Simulation summary

With PBEsol, we obtain for Pd3Cu3Ga2 (Pmmm) a bulk elastic modulus of 173 GPa.

Calculations on PdAu5Ni4 (Cmmm) with r2SCAN yield a bulk elastic modulus of 169 GPa.

Calculations on VNi (P4/mmm) with PET-OMat-S (machine-learned potential) yield a bulk elastic modulus of 193 GPa.

With HSE06, we obtain for GaB2NSb2 (P3m1) a bulk elastic modulus of 110 GPa.

With r2SCAN, we obtain for ZrGe3 (Cmcm) a bulk elastic modulus of 107 GPa.

With SevenNet-0 (machine-learned potential), we obtain for Rb2TlAs (Amm2) a bulk elastic modulus of 11 GPa.

Calculations on NaLiZnSe2 (P3m1) with PBEsol yield a bulk elastic modulus of 36 GPa.

With MACE-MPA-0 (machine-learned potential), we obtain for YTi2Co2 (I4/mmm) a bulk elastic modulus of 121 GPa.

Calculations on Ba2Cu2Cd2Te5 (C2/m) with r2SCAN yield a bulk elastic modulus of 33 GPa.

With SevenNet-0 (machine-learned potential), we obtain for MnFe5Pt6 (Cmmm) (lattice fixed to that of MnFe5Ni6) a bulk elastic modulus of 735 GPa.

Calculations on BaSrHgGe (F-43m) with BEEF-vdW yield a bulk elastic modulus of 29 GPa.

Calculations on Co3Cu (Pmmn) with EAM (force field) yield a bulk elastic modulus of 172 GPa.

With MACE-MPA-0 (machine-learned potential), we obtain for Mg2Sn2PAs3 (Amm2) a bulk elastic modulus of 46 GPa.

With PBEsol, we obtain for ZrMnIrGe (F-43m) a bulk elastic modulus of 218 GPa.

With SevenNet-0 (machine-learned potential), we obtain for LaNiCuSi2 (P4/nmm) a bulk elastic modulus of 114 GPa.

With PBEsol, we obtain for PdCu4 (Immm) a bulk elastic modulus of 175 GPa.

With GFN1-xTB (tight binding), we obtain for Ga5InN6 (Pmm2) a bulk elastic modulus of 95 GPa.

Calculations on L12 Fe3Ga (Pm-3m) with SevenNet-0 (machine-learned potential) yield a bulk elastic modulus of 182 GPa.

Calculations on V6NiP (P3) with PBEsol yield a bulk elastic modulus of 220 GPa.

Calculations on BiOF (R-3m) (lattice fixed to that of HoOF) with r2SCAN yield a bulk elastic modulus of 233 GPa.

With LDA, we obtain for W3Pt2Ni (P4/mmm) a bulk elastic modulus of 339 GPa.

With EAM (force field), we obtain for Fe2PdPt6 (C2/m) a bulk elastic modulus of 274 GPa.

Calculations on ScAuSn (P63/mmc) with PET-MAD-S 1.6 (machine-learned potential) yield a bulk elastic modulus of 82 GPa.

With SevenNet-0 (machine-learned potential), we obtain for AlGa3Sn4O14 (P1) a bulk elastic modulus of 94 GPa.

Calculations on Au2AgCu2Zn2 (C2/m) with PBEsol yield a bulk elastic modulus of 141 GPa.

Calculations on Mn2Co4AlSn (R-3m) (lattice fixed to that of Mn2Co4AlGe) with PBEsol yield a bulk elastic modulus of 277 GPa.

Calculations on HfCoSi (R-3m) (lattice fixed to that of VCoSi) with PBEsol yield a bulk elastic modulus of 312 GPa.

Calculations on Sc2FeIn (P4/mmm) with PET-OMat-S (machine-learned potential) yield a bulk elastic modulus of 82 GPa.

With PBEsol, we obtain for TiMoN2 (P63/mmc) a bulk elastic modulus of 332 GPa.

With PET-OMAD-S (machine-learned potential), we obtain for InGeP (P3m1) a bulk elastic modulus of 51 GPa.

With PBEsol, we obtain for WRhNi2 (P4/mmm) a bulk elastic modulus of 283 GPa.

Calculations on TaPtSi (Cmcm) with PBEsol yield a bulk elastic modulus of 244 GPa.